First-principles data

Compound	Symmetry	Method	Remark	Result
GaAl4Se7	Pmn21	DFT-PBEsol	doubtful: the average over energy may be far from the value at the Fermi level itself, and can even change the other way	D(E) averaged from about 0.4 eV below to about 0.4 eV above EF 0.226 states/eV per atom
Ru₄Rh₃Co₅	P3m1, trigonal	revTPSS	doubtful: it includes the strain energy of another functional's geometry	formation energy from the elements 0.12 eV/atom